formula	symmetry	case	theory	remark	result
L11 PdAg	-	Cu<sub>Pd</sub>, 1 in 16	rev-vdW-DF2	-	density of states N(E) averaged over approximately E<sub>F</sub> ± 0.4 eV 0.474 states/eV per atom
YSb<sub>4</sub>Te<sub>7</sub>	P-3m1	Si<sub>Sb</sub> (6-fold site), 1 in 12	rVV10	doubtful	density of states N(E) averaged over approximately E<sub>F</sub> ± 0.4 eV 0.367 states/eV per atom
Ca2Co4Ge3P	P4mm	Ni substituting for Co (next to 2 Ge and 2 P), 25% Ni	r2SCAN	-	density of states N(E) averaged over approximately E<sub>F</sub> ± 0.4 eV 0.444 states/eV per atom; near-E<sub>F</sub> spin polarization 4.07 %; net spin magnetisation per cell 1.445 μ_B; maximum site-projected spin moment 1.171 μ_B
palladium ditelluride	P-3m1	B<sub>Te</sub>, 1 in 18	HISS	-	density of states N(E) averaged over approximately E<sub>F</sub> ± 0.4 eV 0.329 states/eV per atom
V<sub>3</sub>B<sub>2</sub>	P4/mbm	Sb<sub>V</sub> (12-fold site), 1 in 18	LDA	-	density of states N(E) averaged over approximately E<sub>F</sub> ± 0.4 eV 0.405 states/eV per atom
ordered W<sub>0.5</sub>Mo<sub>0.5</sub>Ru<sub>2</sub>Ir	Amm2	neutral Ru<sub>Ir</sub>, 32-atom cell	PBEsol	-	density of states N(E) averaged over approximately E<sub>F</sub> ± 0.4 eV 0.744 states/eV per atom
Ti<sub>5</sub>Ga<sub>2</sub>C<sub>3</sub>	R-3m	neutral Ti<sub>Ga</sub>, 40-atom cell	LDA	-	density of states N(E) averaged over approximately E<sub>F</sub> ± 0.4 eV 0.432 states/eV per atom
Ba<sub>3</sub>Ga<sub>2</sub>Al<sub>3</sub>	P6<sub>3</sub>/mmc	Cu<sub>Ga</sub>, 1 in 8	PBEsol	-	density of states N(E) averaged over approximately E<sub>F</sub> ± 0.4 eV 0.484 states/eV per atom
PtTe2	P-3m1	Bi substituting for Pt, 1 in 9	PBEsol	doubtful: it relaxed to a cell whose proportions differ from the given one's by over 8%	density of states N(E) averaged over approximately E<sub>F</sub> ± 0.4 eV 0.406 states/eV per atom
Fe5SiGe2	I4/mmm	-	PBEsol	-	density of states N(E) averaged over approximately E<sub>F</sub> ± 0.4 eV 0.710 states/eV per atom; near-E<sub>F</sub> spin polarization 24.86 %; maximum site-projected spin moment 2.490 μ_B; spin-orbit-induced magnetic anisotropy energy (positive for an easy axis) 0.003 meV/atom; magnetocrystalline anisotropy energy per unit volume (positive values favor an easy axis) 0.048 MJ/m³; orbital contribution to the magnetic moment of the most magnetic element 0.000 μ_B
ordered Hf<sub>0.5</sub>Zr<sub>0.5</sub>Ge	R-3m	neutral v<sub>Ge</sub>, 52-atom cell	r2SCAN	-	density of states N(E) averaged over approximately E<sub>F</sub> ± 0.4 eV 0.249 states/eV per atom
fluorite-type platinum dialuminide	-	Cr<sub>Pt</sub>, 1 in 8	LAK	-	density of states N(E) averaged over approximately E<sub>F</sub> ± 0.4 eV 0.412 states/eV per atom; near-E<sub>F</sub> spin polarization -7.22 %; net spin magnetisation per cell 4.74 μ_B; maximum site-projected spin moment 3.909 μ_B